Computed values

Q: What does r2SCAN+rVV10//rev-vdW-DF2 give for CH$_3$CH(CH$_3$)OH* → CH$_3$C(CH$_3$)OH* + H* on Mo(110) precovered with 10.7 CO/nm² (periodic surface cell of 1.12 square nanometres) (remark: the same calculation in rev-vdW-DF2 missed its lab check on clean surfaces' barriers; the barrier may be too high, as the path starts above the reactants' lowest state; the layer rearranges into a higher form than its reference, and a lower one may exist; the barrier may be too low, as DFT didn't follow the whole path)?
A: The activation energy from the adsorbed reactant is 1.20 eV and the TS energy vs. gas-phase reactant is 0.93 eV.

Q: What does optB88-vdW//rev-vdW-DF2 give for the reaction cyclo[CCHCHCHCH]* → CHCHCHCHC* on Si-terminated Mo5Si3(110) (remark: the same calculation in rev-vdW-DF2 missed its lab check)?
A: The activation energy from the adsorbed reactant is 1.06 eV.

Q: What does r2SCAN+rVV10//rev-vdW-DF2 give for the reaction AlH2(Cp)* → AlH(Cp)* + H* on Al/Co-terminated CoAl(110) (remark: the same calculation in rev-vdW-DF2 missed its lab check; an adsorbate's ring lies on the surface, and has nearly left its metal; the slab's lower magnetic state isn't used)?
A: The activation energy from the adsorbed reactant is 0.05 eV.

Task: estimate the RPBE//rev-vdW-DF2 result for the surface reaction CH$_3$OH(ads) → CH$_2$OH(ads) + H(ads) on Rh(211) precovered with 1.7 ethylcyclopentadienyl groups per nm² (periodic surface cell of 1.78 square nanometres).
Answer: activation energy from the adsorbed reactant 0.74 eV and reverse barrier referenced to the products adsorbed separately 0.86 eV

Task: estimate the r2SCAN+rVV10//rev-vdW-DF2 result for SiH$_4$(ads) → SiH$_3$(ads) + H(ads) on Si-terminated NbSi$_2$(10$\bar{1}$2), N(CH$_3$)$_2$-precovered at 3.9 nm⁻² (periodic surface cell of 1.53 square nanometres) (remark: the same calculation in rev-vdW-DF2 missed its lab check on clean surfaces' barriers; the layer rearranges into a higher form than its reference, and a lower one may exist; it may split as it lands).
Answer: activation energy from the adsorbed reactant 0.00 eV

Q: What does rev-vdW-DF2 give for the reaction Si3H8* → SiH3SiH2SiH2* + H* on Si-terminated PtSi(011) (axes b < a < c) precovered with 3.8 CH2CHCH2 per nm² (periodic surface cell of 1.58 square nanometres) (remark: this method missed its lab check on clean surfaces' barriers; the saddle has no imaginary mode on a rigid slab)?
A: The activation energy from the adsorbed reactant is 0.73 eV, the reverse barrier referenced to the products adsorbed separately is 1.23 eV and the TS energy vs. gas-phase reactant is 0.25 eV.

Q: What does RPBE//rev-vdW-DF2 give for the surface reaction cyclo[CH(SiH$_2$)CHCHCHCH]* → (C5H5)* + SiH$_2$* over the Co/Si-terminated (110) plane of CoSi$_2$?
A: The activation energy from the adsorbed reactant is 0.73 eV.

Q: What does rev-vdW-DF2 give for the surface reaction HCOOH* → HCOO* + H* over Ir(111) at a Me-amd coverage of 2.5 per nm² (1.61 nm² cell, Me-amd: N,N'-dimethylacetamidinate) (remark: this method missed its lab check on clean surfaces' barriers; the barrier may be too high, as the path starts above the reactants' lowest state)?
A: The activation energy from the adsorbed reactant is 0.39 eV and the reverse barrier referenced to the products adsorbed separately is 0.87 eV.

Task: estimate the r2SCAN+rVV10//rev-vdW-DF2 result for the formation of SiHI$_2$* and H* from SiH$_2$I$_2$* on the Ni/Si-terminated NiSi(111) slab with CO preadsorbed at a surface density of 8.6 nm⁻² (periodic surface cell of 1.16 square nanometres) (remark: the same calculation in rev-vdW-DF2 missed its lab check on clean surfaces' barriers; the surface itself rearranges; it may split as it lands; the layer rearranges into a higher form than its reference, and a lower one may exist; the barrier may be too low, as DFT didn't follow the whole path).
Answer: activation energy from the adsorbed reactant 1.99 eV

Task: estimate the RPBE//rev-vdW-DF2 result for the reaction Co(iPr-amd)2* → Co(CH3CH(CH2)NC(CH3)NCH(CH3)CH3)(iPr-amd)* + H* on Co/Si-terminated CoSi(100) precovered with 0.6 iPr-amd per nm² (1.56 nm² cell, iPr-amd: N,N'-diisopropylacetamidinate) (remark: an adsorbed state may be short-lived; the barrier may be far too high, as the path may not begin at the reactant's lowest pose; may be bound too weakly, as this method favours another spin; the reactant is unbound in this method, so this means little).
Answer: activation energy from the adsorbed reactant 1.95 eV

Q: What does optB88-vdW//rev-vdW-DF2 give for the elementary step Al(CH$_3$)ClF* → Al(CH$_3$)F* + Cl* at the Al/Ru-terminated (110) surface of RuAl (remark: the same calculation in rev-vdW-DF2 missed its lab check; the top lies below the separated reactants or products)?
A: The activation energy from the adsorbed reactant is 0.13 eV and the TS energy vs. gas-phase reactant is -1.83 eV.

Q: What does optB88-vdW//rev-vdW-DF2 give for SiF$_3$(a) → SiF$_2$(a) + F(a) on the Pt(111) facet (remark: the same calculation in rev-vdW-DF2 missed its lab check)?
A: The activation energy from the adsorbed reactant is 1.80 eV.